Compound; Space group; Method; Result
CoRhP; F-43m; r²SCAN; "elastic constant (C11) 471 GPa; elastic constant (C12) 127 GPa; elastic constant (C44) 62.3 GPa"
BiIn2Se4; No. 126; r2SCAN+rVV10; "elastic constant (C11) 44.7 GPa; elastic constant (C12) 2.9 GPa; elastic constant (C13) 9.2 GPa; elastic constant (C33) 74.6 GPa; elastic constant (C44) 11.4 GPa; elastic constant (C66) 11.9 GPa"